Calculated properties

| crystal | symmetry | case | method | remark | result |
|---|---|---|---|---|---|
| amorphous indium zinc oxide with an atomic In:Zn ratio of 1:2 | - | O atom (bonded to 2 In and 2 Zn; 2.64 Å from the defect) at interstitial H (charge -1; as H on metal; nearest metals In at 1.8 Å, Zn at 1.9 Å, Zn at 2.1 Å, In at 2.9 Å and In at 2.9 Å) | HSE06 on r2SCAN geometries | such values missed their lab check; a learned potential made the glass; usually not the lowest form at this charge | quadrupole coupling C_Q of ¹⁷O -3.08 MHz |
| W(NtBu)2(NMe2)2 adsorbed on fluorinated bixbyite In2O3(111), with 3.4 bridging F per nm² | - | molecular adsorbate, areal density 0.56 nm⁻² | r2SCAN+rVV10 | a bond of the surface opens | net Bader charge on the adsorbate 0.30 e; vacuum level shift on adsorption -1.04 eV |
| a single Ti adatom at a B step (with a triangular microfacet) of Ag(111) | - | - | DFT-PBEsol | the same calculation in r2SCAN+rVV10 missed its lab check on metal adatoms; the adatom is metastable, as it's lower once it enters or rearranges the surface | adsorption energy at the step's foot, from the free atom (negative if bound) -4.055 eV |
| BaTiO3/CaTiO3 superlattice (perovskite structure, (111) orientation) | - | 2+2 cation planes per period, relaxed, R3 (#146), axes of the pseudocubic cell with a ≤ b ≤ c | DFT (LDA) | not checked against measurements; the cell is polar, so this may be a frozen ferroelectric's response | ionic polarization from formal charges 23.6 μC/cm² |
| hexacoordinate site on the (01-12) face of GaF3 | - | reaction Ga* + F* + HCOOH(g) → Ga(HCOO)* + HF(g) at a top Ga atom (originally bonded to 6 F), A = 2.01 nm² per surface cell | rev-vdW-DF2//r2SCAN+rVV10 | not checked against measurements; a state may be metastable | reaction energy of the ligand's uptake -0.96 eV |
| interstitial H near the GeO2/Ge(001) interface | - | interface 2, 7.7 Å deep in Ge, 2 bonded Ge neighbours when charged +1, 1 when charged -1 | DFT-HSE06 | one site in one model; its depth differs with its charge; this method missed its lab check | effective correlation energy U (charge 0) -0.25 eV |
| β-Si3N4(0001) with 6.0 NH2 and 6.0 NH per nm² | - | etch step (*N)SiF3 + COF2(g) → *N(COF) + SiF4(g) (COF2 breaking the last Si-N back bond; once the site has reacted with 2 HF; the site also has a dative bond), 1.50 nm² cell | r2SCAN+rVV10 | other bonds change too; the reference surface relaxed to a lower form | length of the new N-C bond in the product 1.34 Å |
| gaseous SiMe(vinyl) | - | name: methyl(vinyl)silicon | G0W0@ωB97X-D3(BJ)//ωB97X-D3(BJ) | - | binding energy of occupied level 1 (counted from the highest, with levels of like energy grouped) 8.4 eV; binding energy of occupied level 2 (counted from the highest, with levels of like energy grouped) 10.7 eV; binding energy of occupied level 3 (counted from the highest, with levels of like energy grouped) 11.0 eV; binding energy of occupied level 4 (counted from the highest, with levels of like energy grouped) 13.7 eV; binding energy of occupied level 5 (counted from the highest, with levels of like energy grouped) 14.2 eV; binding energy of occupied level 6 (counted from the highest, with levels of like energy grouped) 15.2 eV |
| InP | F-43m | In on P's site at the P core of the 30° Shockley partial, Burgers vector 1/6⟨112⟩, line along ⟨110⟩, glide plane (111), core structure: glide set, with its core atoms paired along the line, one defect per 16.7 Å of line | DFT-r2SCAN | - | distance from In to its nearest atom (at the core, charge 0) 2.57 Å; Löwdin charge of In (at the core, charge 0) 0.00 e; distance of its best site from the core's centre (charge 0) 0.8 Å; excess Voronoi volume of its best site in the clean core (charge 0) -3.5 % |
| wurtzite AlN | P63mc | Sc(Al)–V(Al), net charge 0, electron spin 3/2, roughly Cs local symmetry | DFT-HSE06 | - | net spin on all the Al atoms 0.02 electrons; net spin on all the N atoms 2.99 electrons; net spin on all the Sc atoms -0.01 electrons |
| Ge(100)-(2×1), with one OH and one H on each dimer, and every OH on the same side of the row | - | etch step (*Ge)2(*GeH)Ge(OH) + HCl(g) → (*Ge)2GeCl(OH) + *GeH2 (HCl breaking the Ge-Ge dimer bond), at the Ge that starts bonded to O at 1.80, Ge at 2.44, Ge at 2.45 and Ge at 2.51 Å, whose 2.51 Å bond breaks, 1.28 nm² cell | transition-state theory on HSE06-D3(BJ)//r2SCAN+rVV10 | r2SCAN+rVV10 missed its lab check on barriers; a higher saddle may lie on the way; a lower path may exist | log10 of the rate of crossing the barrier in s⁻¹ (from the gas at 1 Torr, per free site, 250 °C) -6.9; log10 of the rate of crossing the barrier in s⁻¹ (from the gas at 1 Torr, per free site, 600 °C) -2.9 |
| Ga on As's site near the interface of Al2O3 on As-terminated GaAs(001) | - | 3.4 Å into the GaAs from interface 2, the lower As-terminated (001) face of GaAs against Al2O3, at a site bonded to 4 Ga | DFT-r2SCAN | one site in one model; the same calculation in HSE06 missed its lab check | transition level above valence band of GaAs (-1/-2) 0.59 eV |